Simulation summary

crystal & space group & system & method & remark & result \\
\hline
(010)-oriented orthorhombic FeF$_2$ surface & Pbcn, #60 & 11.5 Å film & DFT-HSE06 & not the ground state; doubtful & electron affinity 2.77 eV \\
Sr2Ir2GaSi & P4mm & - & DFT-r2SCAN & - & a 4.242 Å; c 7.743 Å \\
Ca2PtO4 & Pbam & (100) surface, 11.4 Å film & SCAN+rVV10 & - & VBM depth below vacuum 4.42 eV \\
(11$\bar{2}$0)-oriented rhombohedral AlCu$_4$Ag$_2$ surface & R3m, #160 & 6.8 Å film & rVV10 & - & work function φ 4.49 eV \\
(110)-oriented tetragonal Au$_2$MgCa surface & P4/mmm, #123 & 4.8 Å film & DFT-HSE06 & doubtful: it includes the strain energy of another functional's geometry & surface energy σ 0.69 J/m² \\
monoclinic WAs$_2$ & C2/m, #12 & Ru-for-W substitution (RuW), 1 in 12 & AM05 & doubtful: it includes the strain energy of another functional's geometry & substitution energy E$_{sub}$ -0.06 eV \\
monoclinic RhCoAs$_2$P$_2$ & Pc, #7 & - & optPBE-vdW & doubtful: it includes the strain energy of another functional's geometry & excess enthalpy over a mechanical mixture of P21/c RhAsP and P21/c CoAsP 18.64 meV/atom \\
tetragonal SnMnTl$_2$Te$_4$ & I$\bar{4}$2m, #121 & - & HISS & not the ground state & largest local magnetic moment (spin contribution) 4.704 μ_B \\
monoclinic Bi$_4$Sb$_2$SeTe$_8$ & Cm, #8 & isolated sheet, 1 layer & BEEF-vdW & doubtful & electron affinity 4.64 eV \\
trigonal Zr$_3$SiS$_8$ & P$\bar{3}$m1, #164 & - & rVV10 & - & C$_{33}$ 40.36 GPa; C$_{44}$ 7.68 GPa; frequency of the highest optical mode at Γ in the computed cell 351.9 cm⁻¹; excess enthalpy over a mechanical mixture of P$\bar{3}$m1 SiS$_2$ and P$\bar{3}$m1 ZrS$_2$ 87.94 meV/atom; ν$_H$ 0.273 \\
PdAgZnIn & F-43m & (110) surface, 9.0 Å film & DFT-HSE06 & doubtful: it includes the strain energy of another functional's geometry & surface energy σ 0.79 J/m² \\
Hf3Co2Ga4 & P3 & neutral Hf-on-Ga antisite (12-fold site), 27-atom cell & DFT-HSE06 & - & density of states within about 0.4 eV of the Fermi energy 0.327 states/eV per atom \\